DFT results

[r²SCAN] Cr2Mn3V (#123) (remark: metallic, and in good metals electrons carry most of the heat): ratio of bulk modulus to shear modulus = 1.16, longitudinal speed of sound = 5.57 km/s, S-wave velocity VS = 3.52 km/s, average speed of sound = 3.88 km/s, Debye characteristic temperature = 480 K, minimum lattice contribution to the thermal conductivity = 1.2 W/m-K
[r2SCAN+U+rVV10] C2H6NiO6 (#14): ratio of bulk modulus to shear modulus = 2.32, longitudinal speed of sound = 4.99 km/s, S-wave velocity VS = 2.61 km/s, average speed of sound = 2.92 km/s, Debye characteristic temperature = 419 K, minimum lattice contribution to the thermal conductivity = 1.3 W/m-K